[MACE-MPA-0 (machine-learned potential)] ZrGe3O8 [Pm]: formation enthalpy = -2.11 eV per atom
[PBE] NbCu [Pm-3m, no. 221] (remark: doubtful: it includes the strain energy of another functional's geometry): formation enthalpy = 0.19 eV per atom
[PET-OMat-S (machine-learned potential)] Mn6OsPtN2 [P4/mmm]: formation enthalpy = -0.28 eV per atom
[PBEsol] tantalum phosphide (TaP) [P-62m, no. 189]: formation enthalpy = -0.37 eV per atom
[MACE-MPA-0 (machine-learned potential)] PdNiSi [P3m1, no. 156]: formation enthalpy = -0.47 eV per atom
[LDA] Cu2AlGaO4 [P-3m1, no. 164]: formation enthalpy = -1.93 eV per atom
[PET-OMat-S (machine-learned potential)] MnBN2 [P-6m2, no. 187] (remark: doubtful: it includes the strain energy of another functional's geometry): formation enthalpy = 0.00 eV per atom
[PBE] GaAlNP [Pmm2, no. 25]: formation enthalpy = -0.48 eV per atom
[PBEsol] WReS3Se, sheet: formation enthalpy = -0.53 eV per atom
[PET-OMat-S (machine-learned potential)] ZrIr4In [F-43m]: formation enthalpy = -0.33 eV per atom
[PBE] InCuSnBi [P3m1, no. 156]: formation enthalpy = 0.08 eV per atom
[PBE] Sn2CGe [P-4m2, no. 115]: formation enthalpy = 0.63 eV per atom
[BLYP] NaHSn2O5 [Cm] (remark: doubtful: it includes the strain energy of another functional's geometry): formation enthalpy = -1.42 eV per atom
[PBE+rVV10L] ditantalum nitride (Ta2N) [I41/amd, no. 141] (remark: doubtful: it includes the strain energy of another functional's geometry): formation enthalpy = -0.89 eV per atom; vs measured: Ta2N (hexagonal L'3, P63/mmc): formation enthalpy = -64.7 kcal/mol (298 K)
[MACE-MPA-0 (machine-learned potential)] GaAlN2 [Pmc21]: formation enthalpy = -1.00 eV per atom
[PET-OMAD-S (machine-learned potential)] HfTa [Cmmm, no. 65]: formation enthalpy = 0.14 eV per atom
[PBEsol] ordered InSe0.5S0.5 [Pmn21, no. 31]: formation enthalpy = -0.50 eV per atom
[PBEsol] MgRh4O8 [R3m, no. 160] (remark: doubtful): formation enthalpy = -0.95 eV per atom
[PBE+U] Na3Sr2VO6 [Fddd]: formation enthalpy = -2.42 eV per atom
[optB88-vdW] Cu4PtNi2Al [R-3m] (remark: doubtful: it includes the strain energy of another functional's geometry): formation enthalpy = -0.13 eV per atom
[PBEsol] kappa-carbide Fe3AlC: formation enthalpy = -0.24 eV per atom
[SevenNet-l3i5 (machine-learned potential)] LuScTa2O8 [P2, no. 3]: formation enthalpy = -3.24 eV per atom
[SevenNet-l3i5 (machine-learned potential)] KLiMoCl6 [F-43m, no. 216]: formation enthalpy = -1.28 eV per atom
[PBE] Cu2CdZnO4 [P4/mmm, no. 123]: formation enthalpy = -0.68 eV per atom